DFT results

| Compound | Space group | Case | Functional | Remark | Defect formation enthalpy ΔHf [eV] |
|---|---|---|---|---|---|
| GaGe2SbTe5 | P3m1 | neutral F interstitial, 36-atom cell, from the pure elements | DFT (LDA) | doubtful: it includes the strain energy of another functional's geometry | -3.1 |
| GeSi5N8 | Pm | neutral N vacancy (site 3 of 8), 42-atom cell, from the pure elements | DFT-r2SCAN | doubtful: it includes the strain energy of another functional's geometry | 6.0 |
| monoclinic CsBi | P21/c, No. 14 | neutral Bi vacancy (site 3 of 4), 32-atom cell, Cs-rich growth conditions | PET-OMat-S (machine-learned potential) | - | 0.1 |
| triclinic RbAuIBr2 | P-1, No. 2 | neutral Au-on-I antisite, 30-atom supercell, referenced to the pure elements | DFT-PBEsol | - | 1.7 |